With r²SCAN + Kubo-Greenwood on PBEsol geometries, we obtain for randomly distributed Al vacancies in CoAl (Pm-3m) (11.8 per 100 lattice sites, or 24% of the Al sites, begun with parallel moments, atoms at rest, averaged over directions) (remark: some moments ended antiparallel, which may not be the lowest order; not fully relaxed; this functional tends to overestimate metals' moments) a residual resistivity ρ_↑ of the spin channel parallel to the initial magnetic moments of 170 μΩ-cm and a single-spin-channel residual resistivity ρ0 (spin antiparallel to the initial magnetisation) of 290 μΩ-cm.
Calculations on randomly placed Cr atoms on Ti sites in TiSi2 (Fddd) (11.9 per 100 lattice sites, or 36% of the Ti sites, begun with parallel moments, atoms at rest, averaged over directions) with PBEsol + Kubo-Greenwood yield a residual resistivity ρ_↑ of the spin channel parallel to the initial magnetic moments of 310 μΩ-cm and a single-spin-channel residual resistivity ρ0 (spin antiparallel to the initial magnetisation) of 300 μΩ-cm.
With LDA + Kubo-Greenwood on PBEsol geometries, we obtain for randomly placed interstitial O atoms in Co2Si (Pnma) (3.1 per 100 lattice sites, begun with parallel moments, atoms at rest, averaged over directions) (remark: not checked against measurements; may be somewhat high, as the method gives the perfect crystal a resistivity too; unreliable and perhaps mostly an artifact, as the method gives even the perfect crystal a sizable resistivity; the host has few or slow carriers, so it may be off severalfold; any ferromagnetism of this host is weak, and may not be real) a residual resistivity ρ_↑ of the spin channel parallel to the initial magnetic moments of 210 μΩ-cm and a single-spin-channel residual resistivity ρ0 (spin antiparallel to the initial magnetisation) of 330 μΩ-cm.